DFT results

Crystal	System	Method	Remark	EB(Ti 2p3/2) − EB(substrate Ti 2p3/2) [eV]	Ti 2p3/2 CLS in the initial-state approximation, relative to the substrate peak [eV]	Final-state contribution to the Ti 2p3/2 core-level shift relative to the substrate peak [eV]
clean C54 TiSi₂(001) surface	surface Ti atom (bonded to 8 Si, and to Cl and Mo of the adsorbate; level with the adsorbate-free surface's top heavy atom; one of 2 alike) beside intact adsorbed MoCl5, at a coverage of 0.64/nm²	r²SCAN ΔSCF on r²SCAN+rVV10 geometries	its lab check passed, but had no case like this; the thin slab distorts; the surface is metastable, as it has a lower form; at best metastable, as a reacted form is lower	0.68	0.93	-0.25